{"compound": "bare Rh(111) slab", "system": "F atom (bonded to Ta, and to Rh of the surface; one of 2 alike) of intact adsorbed TaF5, coverage = 1.01/nm2", "method": "RPBE ΔSCF on r2SCAN+rVV10 geometries", "remark": "not checked against measurements", "core-level F 1s binding-energy shift (relative to F bonded to Ta in gaseous TaF5, 1.84 Å from its heavy neighbour, after adding the adsorbate-free surface's work function) [eV]": -4.25}
{"compound": "Pt substituting for one Si atom in the top layer of the Ni/Si-terminated NiSi(111) surface", "system": "shortest axis b, longest axis c, platinum relaxes out of the lattice site", "method": "rev-vdW-DF2", "remark": "this method missed its lab check on pure metals; a host atom moved far off its site; metastable, as a structure with a displaced host atom lies lower", "substitution energy (Pt taken from solid Pt, Si returned to solid Si) [eV]": 0.69, "segregation energy (from the like site 4.9 Å deep, negative if this site is favored) [eV]": -0.70}
{"compound": "the gas-phase dissociative ionization e⁻ + Sn(O)H → SnO⁺ + H + 2 e⁻", "method": "CCSD(T)//ωB97X-D3(BJ)", "remark": "not checked against measurements", "thermochemical threshold energy at 0 K [eV]": 10.38}
{"compound": "amorphous phase of In-Ga-Zn-O with 5:1:3 cation stoichiometry", "system": "O atom (neighbours In at 2.12 Å (which has 6 O), In at 2.15 Å (5 O), In at 2.27 Å (6 O), In at 2.29 Å (6 O)), defect-free, melt-quenched sample 4, broadened by 1 eV, energy scale aligned to the experimental peak of ZnO", "method": "LAK with a full core hole on r2SCAN geometries", "remark": "not checked against measurements; a learned potential made the glass", "peak cross-section of the O K-edge absorption (1st of 3 peaks) [Mb]": 1.06, "peak cross-section of the O K-edge absorption (2nd of 3 peaks) [Mb]": 0.74, "peak cross-section of the O K-edge absorption (3rd of 3 peaks) [Mb]": 0.75}
{"compound": "ZrF4 + Si2H6 → ZrHF3 + SiH3SiH2F (gas-phase ligand exchange)", "method": "transition-state theory with Eckart tunneling on r2SCAN-D4//ωB97X-D3(BJ)", "remark": "not checked against measurements", "log10 of the rate constant in cm³ molecule⁻¹ s⁻¹ (100 °C, high-pressure limit)": -27.0, "log10 of the rate constant in cm³ molecule⁻¹ s⁻¹ (200 °C, high-pressure limit)": -24.3, "log10 of the rate constant in cm³ molecule⁻¹ s⁻¹ (300 °C, high-pressure limit)": -22.5, "log10 of the rate constant in cm³ molecule⁻¹ s⁻¹ (400 °C, high-pressure limit)": -21.2}
{"compound": "AlCl3/ZrN(100), clean surface", "system": "molecular adsorbate, areal density 0.73 nm⁻²", "method": "rev-vdW-DF2", "remark": "the same calculation in r2SCAN+rVV10 missed its lab check; counts from the monomer, though the vapour can be largely dimers", "adsorption energy (negative if bound) [eV]": -3.24}
{"compound": "reactant complex of the gas-phase insertion NbH3Cp2 + SiH2 → NbH2(SiH3)Cp2", "system": "singlet state", "method": "r2SCAN-D4//ωB97X-D3(BJ)", "remark": "not checked against measurements", "enthalpy at 298 K relative to the separated reactants [kJ/mol]": -119.2}
{"compound": "gaseous GaS⁺", "system": "triplet, cation of: gallium monosulfide", "method": "ωB97X-D3(BJ)", "zero-point energy [eV]": 0.010, "harmonic wavenumber [cm-1]": 166}
{"compound": "bixbyite In2O3", "space_group": "Ia-3", "system": "Mg on In's site next to a vacancy of O, charge +1, on the In site with 6 O at 2.13 to 2.23 Å, atom: In with 5 O at 2.09 to 2.15 Å, 2.4 Å from the defect", "method": "r2SCAN ΔSCF", "remark": "such values missed their lab check, which had only other elements", "core-level In 3d binding-energy shift (relative to the same site in the perfect crystal) [eV]": 0.82, "core-level In 3d binding-energy shift (relative to the mean over In's sites in the perfect crystal) [eV]": 0.78, "initial-state part of the In 3d shift (relative to the same site in the perfect crystal) [eV]": 0.88, "final-state (screening) part of the In 3d shift (relative to the same site in the perfect crystal) [eV]": -0.06}
{"compound": "adsorbed Al(CH3CH(CH2)CH3)F on Al3Ta(110) with Al termination", "method": "r2SCAN+rVV10//rev-vdW-DF2", "remark": "the same calculation in rev-vdW-DF2 missed its lab check", "formation energy (against Al(s), CH4(g), HF(g) and H2(g)) [eV]": 0.20}
{"compound": "amorphous WO3 with an OH density of 4.1 nm⁻², as a model of native W oxide", "system": "reaction [C2H3O2]* + MoO2Cl2 → Cl* + [C2H3O2]MoO2Cl at a full inhibitor layer of acetic acid (bound by AcOH + OH* → C2H3O2* + H2O; 3.4 per nm²), less one molecule per cell,, A = 1.46 nm², P = 10 Pa", "method": "transition-state theory on rev-vdW-DF2//r2SCAN+rVV10", "remark": "not checked against measurements; from a constrained structure, not a true saddle; one patch of a glass that a learned potential made; with estimated vibrations", "log10 of the net rate per site in s⁻¹, ignoring competing reactions (250 °C)": -14.3, "log10 of the net rate per site in s⁻¹, ignoring competing reactions (400 °C)": -11.2, "log10 of the net rate per site in s⁻¹, ignoring competing reactions (550 °C)": -9.2}
{"compound": "Pbcn-phase Hf0.5Zr0.5O2 with Lu and Ta substituting 12.5% and 12.5% of the cations, respectively", "system": "zero pressure, one Hf12Zr12Lu4Ta4O64 SQS", "method": "HSE06 on r2SCAN+rVV10 geometries", "remark": "not checked against measurements", "highest filled level relative to the polar Pca21 phase's (aligned at the anions) [eV]": -0.34, "lowest empty level relative to the polar Pca21 phase's (aligned at the anions) [eV]": 0.24}
{"compound": "reaction NiCp(NO)(g) + 2 SiH4(g) → NiSi2(s) + CpH(g) + 7/2 H2(g) + NO(g)", "method": "ωB97M(2) with measured sublimation enthalpies and rev-vdW-DF2's formation energy of the solid", "remark": "the same calculation in ωB97M-V missed its lab check", "reaction enthalpy at 298 K [eV]": -0.15}
{"compound": "CHCHCCH* → CHCHCC* + H* on Co/Si-terminated CoSi2(110)", "method": "r2SCAN+rVV10//rev-vdW-DF2", "remark": "the same calculation in rev-vdW-DF2 missed its lab check", "activation barrier from the adsorbed reactant [eV]": 1.83}
{"compound": "reaction CpH* → (Cp)* + H* on N-terminated ε-TaN(10-11)", "method": "optB88-vdW//rev-vdW-DF2", "remark": "the same calculation in rev-vdW-DF2 missed its lab check", "activation barrier from the adsorbed reactant [eV]": 1.30, "energy of the transition state relative to the gas-phase reactant [eV]": -1.33}
{"compound": "Ge–O scission in SiGe oxide by Cl⁻(aq) (cluster model: Ge(OH)3-OSiH3)", "system": "with 3 extra explicit water molecules and 1 M etchant, via an associative route", "method": "ωB97M-V/C-PCM//B3LYP-D4", "remark": "this method missed its lab check; the change with temperature is unreliable", "log10 of the Eyring rate per bond in s⁻¹ (80 °C, 1 mol/L of etchant)": -1.4}
{"compound": "Si(110) with every top Si atom bearing a single H", "system": "etch step (*Si)(*SiH)2SiCl + Cl(g) → (*SiH)2SiCl2 + *Si• (Cl• breaking the Si-Si back bond), 1.25 nm² slab cell", "method": "rev-vdW-DF2//r2SCAN+rVV10", "remark": "not checked against measurements; without the halogen atom's spin-orbit coupling", "reaction energy (from the separated reactants to the product) [eV]": -1.70}
{"compound": "gaseous NbS2⁻", "system": "triplet, anion of: niobium disulfide", "method": "ωB97X-D3(BJ)", "zero-point energy [eV]": 0.072}
{"compound": "HfNI adsorbed on the Hf/N termination of HfN(100)", "method": "optB88-vdW//rev-vdW-DF2", "remark": "the same calculation in rev-vdW-DF2 missed its lab check; the program warned about an electronic state", "formation energy (against Hf(s), HI(g), NH3(g) and H2(g)) [eV]": -2.88}
{"compound": "CHCHCH(ads) → C2H2(ads) + CH(ads) on Mo(110)", "method": "harmonic transition-state theory on r2SCAN+rVV10//rev-vdW-DF2", "remark": "the same calculation in rev-vdW-DF2 missed its lab check on barriers", "log10 of the forward rate constant in s⁻¹ (200 °C)": 11.5, "log10 of the forward rate constant in s⁻¹ (300 °C)": 11.8, "log10 of the forward rate constant in s⁻¹ (400 °C)": 11.9, "log10 of the backward rate constant in s⁻¹ (300 °C, per site at unit coverages)": -0.2}
{"compound": "ZrO2, tetragonal, S.G. P42/nmc, cation sites 6.25% Y and 6.25% Nb", "system": "epitaxially strained to the (001) plane of the polar phase at 0% biaxial strain, in its own lowest-energy orientation, single Zr28Y2Nb2O64 SQS", "method": "LDA", "remark": "not checked against measurements", "shortest edge of the pseudocubic cell [Å]": 5.023, "middle edge of the pseudocubic cell [Å]": 5.029, "longest edge of the pseudocubic cell [Å]": 5.217}
{"compound": "gaseous GeCl2(NH2)2", "system": "name: diaminodichlorogermane", "method": "PBE0-D3(BJ)//ωB97X-D3(BJ)", "remark": "not checked against measurements", "vertical ionization energy [eV]": 10.10, "adiabatic ionization energy [eV]": 9.25, "adiabatic electron affinity [eV]": 0.96, "anion vertical detachment energy [eV]": 2.75}
{"compound": "SiH2Cl2 adsorbed on TiN(111) with a full monolayer of O at the next N lattice sites and 1/3 ML H bonded to the O", "system": "molecular adsorbate, areal density 1.08 nm⁻²", "method": "r2SCAN+rVV10", "remark": "not checked against measurements; an idealized termination", "adsorption energy (negative if bound) [eV]": -0.47}
{"compound": "amorphous form of InGaZnO4", "system": "O atom (bonded to 2 Ga and 1 Zn; 2.97 Å from the defect) at an O vacancy holding one H (charge +1; as H on metal; the missing O was bonded to 2 In, 1 Ga and 1 Zn; nearest metals In at 2.0 Å, Zn at 2.1 Å, Ga at 2.2 Å, In at 2.8 Å and Zn at 3.2 Å)", "method": "HSE06 on r2SCAN geometries", "remark": "such values missed their lab check; a learned potential made the glass", "quadrupole coupling C_Q of ¹⁷O [MHz]": 3.95}
{"compound": "gas-phase reaction NiCl2(SMe2) → NiCl2 + Me2S", "method": "CCSD(T)//PBE0-D3(BJ)", "remark": "the program warned about an electronic state", "bond dissociation enthalpy at 298 K [kJ/mol]": 121.5}
{"compound": "B-site Sn substitutional in a freestanding hexagonal BN sheet", "method": "r2SCAN+rVV10", "remark": "depends on the cell's size; a lower bound, as the guest's own compounds aren't counted; not checked against measurements", "formation energy when neutral (B-rich, with Sn from α-Sn) [eV]": 5.91, "formation energy when neutral (N-rich, with Sn from α-Sn) [eV]": 3.23}
{"compound": "gaseous FeH(CO)4⁻", "system": "singlet, anion of: tetracarbonylhydridoiron", "method": "ωB97X-D3(BJ)", "Fe-H distance [Å]": 1.528, "shortest Fe-C distance (center to ligand) [Å]": 1.760, "longest Fe-C distance (center to ligand) [Å]": 1.768, "smallest C-Fe-C angle [degrees]": 98, "largest C-Fe-C angle [degrees]": 118, "smallest C-Fe-H angle [degrees]": 82}
{"compound": "beta-Pd3Mg", "space_group": "Pm-3m, cubic", "method": "RPBE + Boltzmann transport with electron-phonon scattering", "remark": "the same calculation in r2SCAN missed its lab check", "phonon-limited resistivity at 295 K [μΩ cm]": 9.37, "electron mean free path at 295 K, as ρλ over the phonon-limited resistivity [nm]": 9.03}
{"compound": "dissociation of CH2CHO⁻ into C2H3⁻ and O in the gas phase", "system": "parent molecule: vinoxy radical", "method": "ωB97M-V//ωB97X-D3(BJ)", "remark": "not checked against measurements", "dissociation energy at 0 K [eV]": 6.59}
{"compound": "amorphous SiO2 with 4.1 OH per nm²", "system": "reaction O-H* + O-SiH2(NHtBu)* → (O)2SiH2* + tBuNH2 (later ligand exchange; following O-H* + SiH2(NHtBu)2 → O-SiH2(NHtBu)* + tBuNH2; the grafted Si is bonded to one O of the surface), 1.45 nm² cell", "method": "ωB97M-V//r2SCAN+rVV10", "remark": "not checked against measurements; may be largely strain; one patch of a glass that a learned potential made", "reaction energy (to the separated products) [eV]": 0.80, "reaction energy (to the adsorbed products, before desorption) [eV]": 0.04, "desorption energy of the gaseous product [eV]": 0.75}
{"compound": "atomic carbon adsorbed on the aluminum-terminated (100) surface of RuAl", "system": "C at its most stable site, 1.4 atoms/nm²", "method": "r2SCAN+rVV10 on rescaled rev-vdW-DF2 geometries", "remark": "the same calculation in rev-vdW-DF2 missed its lab check on pure metals", "adsorption energy (C taken from gaseous CH4 minus 2 H2, negative if exothermic) [eV]": 2.69}
{"compound": "clean Ru(0001) vs. SiOCH modelled as methylated a-SiO2 with 2.8 Si-CH3/nm² and 1.4 OH/nm²", "system": "initial uptake of (1-ethyl-1,4-cyclohexadiene)(ethylbenzene)ruthenium after the inhibitor butanal (100 Pa; a layer with a one-molecule gap in each cell wherever it stays), precursor pressure at the surface 10 Pa", "method": "transition-state theory on optB88-vdW//r2SCAN+rVV10 (no better than guessing on published processes)", "remark": "r2SCAN+rVV10 missed its lab check on sticking probabilities; first steps on ideal surfaces, not a film's selectivity; one patch of a glass that a learned potential made; the limits are for a further step that takes 1 s or no time; the slab may have a lower form; this approach missed its lab check on selectivity; uptake on Ru(0001) is rough; uptake on SiOCH may be too low", "lower limit of log10 of the uptake rate on Ru(0001) over that on SiOCH (150 °C)": -1.8, "lower limit of log10 of the uptake rate on Ru(0001) over that on SiOCH (250 °C)": -1.0, "lower limit of log10 of the uptake rate on Ru(0001) over that on SiOCH (350 °C)": -0.5, "upper limit of log10 of the uptake rate on Ru(0001) over that on SiOCH (150 °C)": 0.2, "upper limit of log10 of the uptake rate on Ru(0001) over that on SiOCH (250 °C)": 3.2, "upper limit of log10 of the uptake rate on Ru(0001) over that on SiOCH (350 °C)": 4.4}